Q: What does r2SCAN ΔSCF on r2SCAN+rVV10 geometries give for a Fe atom (in FeHO; bonded to O, and to 2 O of the surface) of the adsorbed product of the step O-Fe(C5H5)* + H2O → O-Fe(OH)* + CpH (earlier: FeCp2 binds at O-H and loses Cp as CpH) on α-cristobalite SiO2(101) surface with 4.9 single silanol groups per nm² (at a coverage of 0.61/nm²) (remark: its lab check passed, but had no case like this; its calibration, in a metal, may not carry over; the product may have lower forms; less sure, as electrons probably drifted into a level that the hole pulls down; about the mean of a spin-split line; functionals disagree widely; less sure for a transition metal in a compound)?
A: The Fe 2p3/2 core ionization energy (relative to the vacuum level of the surface with no adsorbate, calibrated using one experimental peak) is 715.76 eV.